First-principles data

A Cl-on-O substitution next to a Cl-on-O substitution (Cl_O–Cl_O) in copper(I) oxide (Pn-3m) (charge -2, atom: Cl with 4 Cu at 2.17 to 2.54 Å and 1 O at 2.77 Å, part of the defect) was studied in r²SCAN ΔSCF (remark: such values missed their lab check, which had only other elements), where its ΔE_B(Cl 2p) relative to Cl_O (q = +1) equals -4.10 eV, its initial-state Cl 2p binding-energy shift with respect to the Cl_O defect with charge +1 equals -4.08 eV and its final-state component of the Cl 2p CLS (vs. Cl_O with q = +1) equals -0.02 eV.